{"compound": "ordered Hg₀.₅Zn₀.₅S", "space_group": "P6₃mc", "system": "substitutional Se on the S site (SeS) (next to 1 Hg and 3 Zn), 1 in every 16 substituted", "method": "r²SCAN", "a-axis length [angstrom]": 3.989, "unit-cell edge length c [angstrom]": 13.24, "average nearest-neighbor distance at the 4-coordinate dopant site [angstrom]": 2.514, "ΔV/V (per-atom volumes) [%]": 0.930}
{"compound": "Zr₃C₂", "space_group": "R-3c", "method": "GGA-PBEsol", "a-axis length [angstrom]": 5.704, "unit-cell edge length c [angstrom]": 16.06, "mass density [g/cc]": 6.554, "average nearest-neighbor distance ⟨dNN⟩ [angstrom]": 2.301, "shortest nearest-neighbor distance [angstrom]": 2.301}